{"compound": "Al₅GaSb₆(010) slab", "space_group": "Cm", "system": "19.8 Å thick film", "method": "PBE", "E_vac − E_CBM [eV]": 4.04}
{"compound": "In2NAs", "space_group": "P3m1", "system": "(11-20) surface, 5.9 Å film", "method": "PBE", "E_vac − E_CBM [eV]": 4.61}
{"compound": "SnO", "space_group": "Pmn2₁", "system": "nanosheet, 1L nanosheet", "method": "rev-vdW-DF2", "E_vac − E_CBM [eV]": 3.03, "experiment": "SnO (P4/nmm): electron affinity = 3.8 eV (printed film about 4 nm thick, UPS)"}
{"compound": "SnSi₅(112̄0) slab", "space_group": "P3m1", "system": "hydrogen-terminated film, 8.0 Å thick", "method": "PBE", "E_vac − E_CBM [eV]": 3.51}